DFT results

[r²SCAN] AcRh2Ge (Cmcm, No. 63), slab: large (remark: +0.03 eV on another face): adsorption energy of H2O less that of NH3 by r2SCAN = 0.30 eV